Zr₅Si₂Bi₂ (Cmce, no. 64) was studied in r2SCAN, where its computed band gap equals 0.0 eV.
C₈H₈Cl₃N₃O₄S₂ (P1̄, no. 2) was studied in r²SCAN+rVV10, where its E_above_hull equals 288 meV/atom, its E_coh equals 4.48 eV atom⁻¹ and its mass density equals 1.91 g cm⁻³.
Within r²SCAN+rVV10, Sn₃SbAs₂ (Fmm2, no. 42) is found to have a B_0 of 56 GPa.
C₆H₉KO₈ (P2₁, no. 4) was studied in r²SCAN+rVV10, where its hole effective mass at 2° from [101] equals 6.0 m₀, its hole effective mass along b equals 8.7 m₀ and its hole effective mass at 29° from [101̄] equals 24 m₀.